Task: estimate the DFT (r2SCAN) result for Ti2ZnCdMg4 in P4/mmm (2 + 2 superlattice).
Answer: density of states within about 0.4 eV of the Fermi level 0.793 states/eV per atom

Q: What does DFT (r2SCAN) give for BaNi2Ga in R-3m?
A: The density is 6.481 g/cm³, the mean distance to the nearest neighbour is 2.576 Å, the lattice constant a is 4.184 Å and the mean distance from Ni to its 6 nearest neighbours is 2.453 Å.

Q: What does DFT (r2SCAN) give for Ta3Ga in Cmcm (remark: doubtful: two programs disagree under PBEsol)?
A: The extinction coefficient at 589 nm is 3.442 and the extinction coefficient at 193 nm is 2.549.

Q: What does hybrid DFT (HSE06) give for ordered Sn0.25Si0.75 in I-42d?
A: The theoretical band gap is 1.1 eV.

Task: estimate the hybrid DFT (HSE06) result for CuAl5 in P4/mmm.
Answer: theoretical band gap 0.0 eV

Task: estimate the PBEsol+DMFT result for Hf2ZrTiC2Si2 in Pm (1 + 1 superlattice).
Answer: largest lasting moment of a d shell in the paramagnet 0.076 μB, largest instantaneous moment of a d shell 1.570 μB and mass enhancement of the quasiparticles 1.045

Q: What does MACE-MPA-0 (machine-learned potential) give for MnCo6Pt in Pmm2?
A: The bulk modulus is 172 GPa.

Q: What does DFT (LDA) give for Ti6HfAl in P-6m2 (1/1 SL) (remark: doubtful: it includes the strain energy of another functional's geometry)?
A: The energy of formation is -0.1 eV/atom.

Task: estimate the AM05 result for Cr2Rh in Fd-3m (remark: doubtful: it includes the strain energy of another functional's geometry).
Answer: energy of formation 0.0 eV/atom

Q: What does hybrid DFT (HSE06) give for Pd3S in Cmcm?
A: The energy of formation is -0.4 eV/atom.

Q: What does optB86b-vdW give for 3R-silver gallate (remark: doubtful)?
A: The hole mass (harmonic mean over directions) is 0.692 m_e.

Task: estimate the DFT (PBEsol) result for Sc6Ru4FeCo in Pmmm (1/1 SL).
Answer: mean distance from Fe to its 8 nearest neighbours 2.745 Å

Q: What does PET-OMat-S (machine-learned potential) give for MnCo3Ga4 in P4/mmm?
A: The energy of formation is -0.2 eV/atom.

Q: What does DFT (r2SCAN) give for Zr2WAu in P4/mmm?
A: The volume is 19 Å³/atom.

Task: estimate the DFT (r2SCAN) result for LuScNAs in P2/m (1/1 SL).
Answer: energy of formation -1.6 eV/atom

Experiment gives NbCo2 (Fd-3m) a = 6.74 Å (Cu2Mg type (C15)).
Task: estimate the DFT (r2SCAN) result for C15 NbCo2.
Answer: density 9.434 g/cm³, mean distance to the nearest neighbour 2.494 Å, lattice constant a 6.670 Å and mean distance from Nb to its 16 nearest neighbours 2.796 Å